Formula  System  Functional  Remark  Result
amorphous 2:3:1 indium-gallium-zinc oxide  Zn atom (bonded to 5 O; 3.35 Å from the defect) at an O vacancy with one H 6.0 Å away (charge -1; as H on metal; the missing O was bonded to 1 In and 2 Ga; the metals nearest to the vacant site are In at 2.0 Å, Zn at 2.3 Å, Ga at 2.5 Å, Ga at 3.0 Å and In at 3.1 Å)  LAK on r2SCAN geometries  such values missed their lab check; a learned potential made the glass; it may ionize in a larger cell; metals trap two of the electrons, and in HSE06 such forms are almost never as stable as charge +1  ⁶⁷Zn quadrupole coupling constant (C_Q) -10.8 MHz
Ta at the Σ13 (510)[001] symmetric tilt grain boundary in fcc Cu  substituting for Cu, 3.07 solute atoms per nm²  LAK + Landauer transport  the same calculation in r2SCAN missed its lab check on pure metals' clean boundaries; may not be converged  solute-induced increase in specific grain boundary resistance 0.347 fΩ m²; RA 0.462 fΩ m²; mean electron reflection probability 34.3 %; conductance per area from the Landauer formula 0.7407 ×10¹⁵ S/m²
a single Ge adatom on bare β-Mo2N(001)  -  rev-vdW-DF2  -  d$_{TS}$(ad–N), shortest, lowest-barrier hop 2.29 Å; z$_{TS}$ − z$_{top}$(clean) for the lowest-barrier hop 1.72 Å; q$_{Bader}$ at the saddle point of the easiest hop 0.02 e; Hirshfeld spin moment (absolute value) of the diffusing adatom at the top of the lowest hopping barrier 0.00 μB
the gas-phase ligand exchange Cu(acac)2 + SiH(CH3)3 → CuH(acac) + Si(CH3)3(OC(CH3)(CHC(CH3)(O)))  acac: acetylacetonate  ωB97M-V//ωB97X-D3(BJ)  not checked against measurements  enthalpy of reaction at 298 K 91.6 kJ/mol; Gibbs free energy of the products relative to the reactants at 100 °C and 1 bar 77.3 kJ/mol; Gibbs free energy of the products relative to the reactants at 200 °C and 1 bar 73.6 kJ/mol; Gibbs free energy of the products relative to the reactants at 300 °C and 1 bar 69.9 kJ/mol; Gibbs free energy of the products relative to the reactants at 400 °C and 1 bar 66.2 kJ/mol
bare GaN(10-10)  recoil ejection of Ga from the surface, kick along the outward normal to the Ga atom, which has 4 Ga-N bonds to the surface and lies 0.82 Å below the highest atom, 0.99 nm² cell at 0 K  PBEsol on r2SCAN geometries  not checked against measurements  vertical dissociation energy for removing a neutral gallium atom at fixed geometry 11.05 eV
zincblende SiC  Si$_{\mathrm{i}}$, total magnetization (μB): 1 for q = +1, 0 for q = 0  HSE  one charge is never the lowest (negative U); such energies were too low in their lab check  E$_{em}$ for electron capture at q = +1 (vertical, if radiative) 0.43 eV; vertical photoionisation energy for electron release from charge state 0 1.00 eV; E$_{em}$^vert (h⁺ capture, initial q = 0) 1.22 eV; vertical photoionisation energy for hole release from charge state +1 1.80 eV
aqueous conversion of [Ni(C3H4N2)2(OH)(H2O)3]⁺ (octahedral, triplet, ligand bound by 2 ring N, protonated at ring N ×2) to [Ni(C3H4N2)2(OH)(H2O)]⁺ (square planar, singlet, ligand bound by 2 ring N, protonated at ring N ×2)  balanced by liquid water; ligand, in any protonation state: pyrazole  r2SCAN-D4/SMD//B3LYP-D4 with no outer waters  not checked against measurements  change in standard Gibbs free energy at 25 °C 58.4 kJ/mol
amorphous In-Ga-Zn oxide (In:Ga:Zn = 1:3:6)  O atom (bonded to 1 In, 1 Ga and 2 Zn at 1.97 to 2.16 Å), defect-free, quenched sample 5  r²SCAN  such values missed their lab check; a learned potential made the glass  ¹⁷O quadrupolar coupling constant C_Q 4.17 MHz; EFG tensor asymmetry 0.44